Simulation summary

Crystal  Symmetry  Case  Theory  Electron affinity χ [eV]  lab value
wurtzite ZnO  P63mc  (10-10) surface, 5.7 Å film  GGA-PBEsol  4.61  electron affinity = 4.6 eV (single crystal, (10-10) face, sputtered and annealed, extrapolated to time zero after annealing, ARUPS)